Calculated properties

## MgAuZn intermetallic (Cmcm)
r²SCAN results
absorption cross section per unit volume of a small sphere in water from 400 to 700 nm: 16 μm²/μm³
absorption cross section per unit volume of a small sphere in water from 700 to 1350 nm: 3.7 μm²/μm³